DFT results

Rb2PoBr6 (Fm-3m, #225), (1 1 1) slab, 6.2 Å film
functional: r²SCAN
surface energy: 0.06 J/m2

AgIn4 (I4/mmm, #139), (1 1 0) slab, 9.3 Å film
functional: r²SCAN
surface energy: 0.42 J/m2

HfPdSi (Pnma, #62), (0 0 1) slab, 11.3 Å film
functional: r²SCAN
surface energy: 2.53 J/m2

Ti2V2Mn (I4/mmm, #139), (1 1 0) slab, 4.3 Å film
functional: r²SCAN+rVV10
remark: doubtful: it includes the strain energy of another functional's geometry
surface energy: 2.31 J/m2

YAlC (Cmcm, #63), (1 1 0) slab, 6.5 Å film
functional: GGA-PBEsol
surface energy: 2.03 J/m2

Ta2Ru3 (I4/mmm, #139), (1 1 0) slab, 6.7 Å film
functional: LDA
remark: doubtful: it includes the strain energy of another functional's geometry
surface energy: 2.96 J/m2

Pd6Ag2B (Fm-3m, #225), (1 1 1) slab, 18.5 Å film
functional: GGA-PBEsol
surface energy: 1.42 J/m2

MnFe2Ni (R-3m, #166), (11-20) slab, 6.1 Å film
functional: GGA-PBEsol
remark: doubtful
surface energy: 3.04 J/m2

Nb2PdAl3 (P63/mmc, #194), (10-10) slab, 4.5 Å film
functional: MACE-MPA-0 (machine-learned potential)
surface energy: 1.80 J/m2

Pd5NiGeSi2 (Amm2, #38), (0 1 0) slab, 22.5 Å film
functional: MACE-MPA-0 (machine-learned potential)
surface energy: 1.38 J/m2

MgCdS2 (Pna21, #33), (1 0 0) slab, 7.1 Å film
functional: r²SCAN
surface energy: 0.51 J/m2

HfVAu4 (P4/mmm, #123), (1 0 1) slab, 9.6 Å film
functional: PET-OMat-S (machine-learned potential)
surface energy: 1.63 J/m2